DFT results

crystal	space group	system	theory	result
RuRh₃	Pm-3m	-	r²SCAN	density of states N(E) averaged over approximately EF ± 0.4 eV 1.212 states/eV per atom
VNi₆In	P4/mmm	neutral In_Ni (next to 8 Ni and 4 V), 32-atom supercell	GGA-PBEsol	density of states N(E) averaged over approximately EF ± 0.4 eV 0.798 states/eV per atom
Y₂Sc₂BBr₅	C2/m	neutral Sc_Y, 30-atom supercell	r2SCAN+rVV10	density of states N(E) averaged over approximately EF ± 0.4 eV 0.386 states/eV per atom
Ti2CoNi	Amm2	-	GGA-PBEsol	density of states N(E) averaged over approximately EF ± 0.4 eV 0.884 states/eV per atom; ω_max(Γ) of the simulation cell 285.1 cm⁻¹